{"compound": "Sr2HfSnO6", "space_group": "P4/mmm", "system": "external pressure of 6 GPa", "method": "r2SCAN", "remark": "doubtful", "hole effective mass (harmonic mean over directions) [mₑ]": 1.293}
{"compound": "K6ZnTe4", "space_group": "P63mc", "system": "-1% isotropic strain within the (0001) plane", "method": "PBE", "hole effective mass (harmonic mean over directions) [mₑ]": 0.841, "total energy per atom referenced to zero strain [meV per atom]": 0.796, "average in-plane normal stress (+ tensile, − compressive) [GPa]": -0.301}
{"compound": "Li2ZnSnS4", "space_group": "I-4", "method": "PBEsol", "hole effective mass (harmonic mean over directions) [mₑ]": 0.537}
{"compound": "Mg3Cd4HgSe8", "space_group": "Pm", "system": "+2% isotropic strain within the (010) plane", "method": "LDA", "hole effective mass (harmonic mean over directions) [mₑ]": 0.224, "total energy per atom referenced to zero strain [meV per atom]": 4.584, "average in-plane normal stress (+ tensile, − compressive) [GPa]": 1.494}
{"compound": "GaAlN2", "space_group": "P3m1", "method": "LDA (VWN)", "hole effective mass (harmonic mean over directions) [mₑ]": 0.661}
{"compound": "InGa3O6", "space_group": "Cm", "system": "+2.4% isotropic strain within the (100) plane", "method": "vdW-DF-C09", "remark": "doubtful", "hole effective mass (harmonic mean over directions) [mₑ]": 0.562}
{"compound": "Al8Te3Se3S2", "space_group": "Pm", "method": "LDA", "hole effective mass (harmonic mean over directions) [mₑ]": 0.394}
{"compound": "Sc2GaN3", "space_group": "C2/m", "method": "LDA", "hole effective mass (harmonic mean over directions) [mₑ]": 0.418}
{"compound": "ilmenite cadmium metatitanate", "method": "LAK", "remark": "doubtful", "hole effective mass (harmonic mean over directions) [mₑ]": 1.453}
{"compound": "CaMgNH", "space_group": "I-4m2", "method": "PBE", "hole effective mass (harmonic mean over directions) [mₑ]": 1.069}
{"compound": "calcium metaniobate", "space_group": "P42/mnm", "system": "-2.4% isotropic strain within the (001) plane", "method": "r2SCAN", "hole effective mass (harmonic mean over directions) [mₑ]": 2.212, "average in-plane normal stress (+ tensile, − compressive) [GPa]": -8.167}
{"compound": "MgY2GeO6", "space_group": "P4/mmm", "method": "PBEsol", "hole effective mass (harmonic mean over directions) [mₑ]": 0.862}